First-principles data

| Compound | Space group | System | Functional | Remark | Result |
|---|---|---|---|---|---|
| Y,Ge-codoped polar orthorhombic (Pca2_1) HfO2 with Y on 12.5% and Ge on 6.25% of the cation sites and compensating vacancies on 3.12% of the O sites | - | fully relaxed at zero stress, one Hf26Y4Ge2O62 special quasirandom structure, uniform switching path that exchanges the polar and spacer layers | r2SCAN+rVV10 | not checked against measurements | switching barrier 40.7 meV per formula unit; energy of the reversed state relative to the start, with the dopants left in place 15.4 meV per formula unit; spontaneous polarization (half the charge switched along c) 41.2 μC/cm² |
| alpha-Bi2Te3 | - | copper at an interstitial site | r2SCAN+rVV10 | - | Bader charge of the Cu atom (defect charge +1) 0.21 e |
| dissociative electron ionisation of an isolated CFBr2 molecule into CFBr⁺, atomic bromine and 2 outgoing electrons | - | - | ωB97M-V//ωB97X-D3(BJ) | not checked against measurements | thermochemical threshold energy at 0 K 11.64 eV |
| ZrSiO4 | I41/amd | Br on O's site | r2SCAN with HSE06 band edges | this method missed its lab check | highest stable charge 1 e; lowest stable charge -1 e |
| an O vacancy in amorphous In-Ga-Zn oxide (In:Ga:Zn = 2:1:1) | - | 171-atom sample no. 6 | HSE06 + transition-state theory with r2SCAN prefactors | a learned potential made the glass; not checked against measurements | activation energy of the defect's diffusivity (charge +2, 100 to 400 °C) 1.09 eV; log10 of the diffusivity's Arrhenius prefactor in cm²/s (charge +2, 100 to 400 °C) -2.7 |
| isolated neutral S–Hf atom pair | - | different orbitals for different spins, lowest state found | scalar-relativistic r2SCAN | - | expectation value of S² (0.6 Å apart) 0.00; expectation value of S² (0.7 Å apart) 0.00; expectation value of S² (0.8 Å apart) 0.00; expectation value of S² (0.9 Å apart) 2.01; expectation value of S² (1 Å apart) 2.00; expectation value of S² (1.1 Å apart) 1.01 |
| H-covered Si(001)-(2×1) with unrebonded SB step edges, apart from the reacting sites | - | reaction NH3(g) → NH2* + H* (dissociative adsorption) at two neighbouring atoms of a step's edge (bare Si and bare Si), periodic surface cell, 4.73 nm² | transition-state theory on HSE06-D3(BJ)//r2SCAN+rVV10 | r2SCAN+rVV10 missed its lab check on barriers; a spin crossing wasn't calculated | log10 of the rate constant of crossing the barrier in s⁻¹ (from the adsorbed state, 400 °C) 9.7; log10 of the rate constant of crossing the barrier in s⁻¹ (from the adsorbed state, 600 °C) 10.4; log10 of the rate constant of crossing the barrier in s⁻¹ (from the adsorbed state, 800 °C) 10.9; log10 of the rate constant of crossing the barrier in s⁻¹ (from the adsorbed state, 1000 °C) 11.2 |
| the gas-phase reaction [Ga(NMe2)]2 → 2 Ga(NMe2) | - | - | a collision-limit estimate on r2SCAN-D4//PBE0-D3(BJ) | not checked against measurements | log10 of an upper bound on the high-pressure rate constant in s⁻¹ (200 °C) 8.8; log10 of an upper bound on the high-pressure rate constant in s⁻¹ (300 °C) 10.5; log10 of an upper bound on the high-pressure rate constant in s⁻¹ (400 °C) 11.6 |
| substitutional F at the O site in amorphous InGaZnO4 | - | total charge +1, fluoride configuration, F forming a 1.87 Å bond to Ga and a 2.22 Å bond to In | r²SCAN | a learned potential made the glass | highest harmonic wavenumber of the defect's atoms, with the host held 437 cm-1; Bader charge of that F -0.77 e |
| amorphous 1:3:6 indium-gallium-zinc oxide | - | O vacancy holding one H (charge 0; as H on metal; the missing O was bonded to 1 Ga and 3 Zn; nearest metals Zn at 1.8 Å, Ga at 1.9 Å, Zn at 2.2 Å, Zn at 2.7 Å and Zn at 3.5 Å) | r²SCAN | not checked against measurements; a learned potential made the glass; it may ionize in a larger cell; this form is never the stable one in HSE06 | standard deviation of the whole ESR pattern from In, Ga and H hyperfine splittings 11.8 mT; standard deviation of the whole ESR pattern from In, Ga and H hyperfine splittings (without the nucleus that adds most) 3.8 mT; participation ratio of the spin (as a share of a cell of about 150 atoms) 0.072 |
| amorphous HfO2 with 6.7 OH per nm² | - | reaction O-H* + Ta(NMe2)5 → O-Ta(NMe2)4* + HNMe2 (Ta(NMe2)5 = pentakis(dimethylamido)tantalum), 1.19 nm² cell, gas at 10 Pa | transition-state theory on ωB97M-V//r2SCAN+rVV10 | r2SCAN+rVV10 missed its lab check on sticking probabilities; a lower, reacted state exists; an upper limit; no saddle was found; one patch of a glass that a learned potential made | log10 of the reaction probability per collision (250 °C) 0.0 |
| Zn and Mo co-doped wurtzite GaN (12.5% and 4.17% of cation sites, respectively) | - | stress-free, Ga40Zn6Mo2N48 SQS supercell, one configuration | HSE | this method missed its lab check | calculated band gap (counting any defect levels) 1.72 eV |
| (20-21) twin boundary in WC-type WC | - | - | LAK + Landauer transport | the same calculation in r2SCAN missed its lab check on pure metals' clean boundaries | specific resistance 11.9 fΩ m²; mean electron reflection probability 71.2 %; Landauer conductance per area 0.05970 ×10¹⁵ S/m² |
| gas-phase reaction AlH(CH3)I → Al(CH3) + HI | - | - | PBE0-D3(BJ) | the same calculation in ωB97M-V missed its lab check on main-group barriers; the saddle lies below the separated products | activation enthalpy at 298 K (one step) 236.9 kJ/mol; activation entropy at 298 K and 1 bar (one step) -9 J/(mol K) |
| amorphous oxide of In and Ga in the atomic ratio 3:1 | - | Ga atom (bonded to 5 O; 2.68 Å from the defect) at an O vacancy (charge 0; the missing O was bonded to 1 In and 2 Ga; nearest metals Ga at 2.0 Å, In at 2.0 Å, Ga at 2.7 Å, Ga at 3.2 Å and In at 3.5 Å) | HSE06 on r2SCAN geometries | such values missed their lab check; a learned potential made the glass | quadrupole coupling C_Q of ⁷¹Ga 35.2 MHz |
| Nb2N | P-31m | Si on Nb's site, rich limits set by the pure elements or spontaneous vacancies, ignoring other compounds | optB86b-vdW on r2SCAN geometries | not checked against measurements | solution energy (Nb-rich, Si from bulk Si) 2.64 eV; solution energy (N-rich, Si from bulk Si) 1.06 eV |